When orthorhombic PbLu2O4 (lead lutetium oxide) (Cmcm, #63) is calculated with DFT (r2SCAN), the formation energy is -3.0 eV/atom. When Y6InSnC2 (Fm-3m) is calculated with GAM, the formation energy is -0.3 eV/atom. When triclinic Al2AgCuS2Se2 (P1, #1) is calculated with MACE-MPA-0 (machine-learned potential), the formation energy is -0.7 eV/atom. When orthorhombic Sn8SSe6Te (Cmmm, #65) is calculated with DFT (PBEsol), the formation energy is -0.4 eV/atom. When Mo3Cr5 (P4/mmm) is calculated with hybrid DFT (HSE06), the formation energy is 0.7 eV/atom. When Pt2Si (I4/mmm) is calculated with MACE-MPA-0 (machine-learned potential) (remark: doubtful), the formation energy is -0.7 eV/atom. As measured, it has a formation enthalpy of -213 kJ/mol (298 K). When cubic ZrAuIn intermetallic (F-43m, #216) is calculated with WC, the formation energy is -0.6 eV/atom. When tetragonal CsNaCdTe2 (cesium sodium cadmium telluride) (I-4m2, #119) is calculated with r2SCAN-L, the formation energy is -1.0 eV/atom. When orthorhombic Sc4GaAs5 (scandium gallium arsenide) (Imm2, #44) is calculated with LAK (remark: doubtful: it includes the strain energy of another functional's geometry), the formation energy is -0.9 eV/atom. We ran DFT (r2SCAN) on rhombohedral Mo4C3 (molybdenum carbide) (R3m, #160) and found that its formation energy is 0.0 eV/atom. When orthorhombic Ba3SeTe2 (Immm, #71) is calculated with DFT-LDA, the formation energy is -1.9 eV/atom. We ran DFT (PBEsol) on ScSbO3 (C2/m) and found that its formation energy is -2.4 eV/atom. We ran DFT (r2SCAN) on hexagonal CaTiB4 (calcium titanium boride) (P6/mmm, #191) and found that its formation energy is -0.7 eV/atom. When trigonal Sn2TiS4Se2 (P-3m1, #164) is calculated with r2SCAN+rVV10, the formation energy is -0.8 eV/atom. When K2Ag2ThS4 (C2/m) is calculated with hybrid DFT (HSE06) (remark: doubtful: it includes the strain energy of another functional's geometry), the formation energy is -1.3 eV/atom. When monoclinic Zn3CdS2Se2 (Pm, #6) is calculated with DFT (PBEsol), the formation energy is -0.7 eV/atom.